Simulation summary

hexagonal U$_2$PtAl$_3$ (P6$_3$/mmc, #194) by r2SCAN -> plasma energy 2.30 eV, Fermi velocity v$_F$ (rms) 2.08 ×10⁵ m/s, ρ$_{0λ}$ product 22.8 ×10⁻¹⁶ Ω m², minimum plasma frequency 2.11 eV, maximum plasma energy ħω_p 2.63 eV, product of resistivity and electron mean free path along the most favourable axis 15.7 ×10⁻¹⁶ Ω m²
RaCl4 (C2/m) by r²SCAN+rVV10 -> m$_e$* (DOS) 10 m0, effective DOS N$_c$ (T = 300 K) 8.3e+20 per cm³, gap to the next-higher conduction band 3.16 eV, hole eff. mass 1.9 m0, density-of-states mass m$_d$* for holes 6.2 m0, effective density of states in the valence band at room temperature 3.9e+20 per cm³